Crystal  Space group  Functional  Result
LiEuAsS3  P21/c  r2SCAN  first-neighbor distance r(As–S) 2.25 Å; first-neighbor distance r(Li–S) 2.49 Å; first-neighbor distance r(Eu–S) 2.94 Å
beta-bismuth(I) iodide  -  r2SCAN+rVV10  stiffness coefficient c46 -0.8 GPa
BiMg2O6Rh  No. 146  r2SCAN  occupation n_6s per Bi atom 1.2; band center ε_6s − E_VBM of occupied Bi states -9.59 eV; occupation n_6p per Bi atom 1.2; band center ε_6p − E_VBM of occupied Bi states -5.27 eV; occupation n_4d per Rh atom 7.1; band center ε_4d − E_VBM of occupied Rh states -2.47 eV
abhurite (Cl16H14O20Sn21)  -  r2SCAN  average volume of tin atoms by Bader partitioning 25.2 Å3; average volume of oxygen atoms by Bader partitioning 14.1 Å3; average volume of hydrogen atoms by Bader partitioning 2.5 Å3; average volume of chlorine atoms by Bader partitioning 28.3 Å3